Formula & Symmetry & System & Functional & Result & measured \\
\hline
Na2BeF4 & I4/m & - & DFT (r2SCAN) & ρ 1.65 g/cc; energy relative to the most stable decomposition products 99 meV/atom; cohesive energy (E$_{coh}$) 4.51 eV per atom & Na2BeF4 (orthorhombic, Pnma): density = 2.47 g/cm³ (298 K) \\
strontium gallate & Cmcm, #63 & - & DFT (r2SCAN) & ρ 6.20 g/cc; cohesive energy (E$_{coh}$) 4.99 eV per atom & - \\
Ca1 Cs1 F2 H1 & P4/mmm, #123 & - & r2SCAN+rVV10 & ρ 3.85 g/cc; energy relative to the most stable decomposition products 2 meV/atom; cohesive energy (E$_{coh}$) 4.13 eV per atom & - \\
C1 N1 O3 Ta1 & Pc, #7 & - & rVV10 & ρ 4.69 g/cc & - \\
K$_2$Tl$_2$V$_2$O$_7$ (potassium thallium vanadium oxide) & P$\bar{3}$m1, #164 & - & DFT (r2SCAN) & ρ 5.06 g/cc; energy relative to the most stable decomposition products -15 meV/atom; cohesive energy (E$_{coh}$) 4.89 eV per atom & - \\
F3 Ge1 & P2$_1$, #4 & - & DFT (r2SCAN) & ρ 3.71 g/cc; energy relative to the most stable decomposition products 3 meV/atom; cohesive energy (E$_{coh}$) 4.06 eV per atom & - \\
SrPtIn$_4$ intermetallic & Cmcm, #63 & - & DFT (r2SCAN) & ρ 8.34 g/cc; energy relative to the most stable decomposition products -1 meV/atom; cohesive energy (E$_{coh}$) 3.46 eV per atom; DOS at the Fermi level 0.32 per eV per atom & - \\
I4 O3 Tl2 & Cm, #8 & spin-paired calculation & r2SCAN+rVV10 & ρ 6.15 g/cc; cohesive energy (E$_{coh}$) 2.58 eV per atom & - \\
MgAlSi & Pnma & - & DFT-PBEsol & ρ 2.51 g/cc; DOS at the Fermi level 0.28 per eV per atom & - \\